DFT results

We ran MACE-MPA-0 (machine-learned potential) on a sheet of ScSbSeTe2 (on the lattice of AsSbSeTe2) and found that its lowest Γ-point phonon frequency excluding acoustic modes (imaginary reported as negative) is 36.22 1/cm.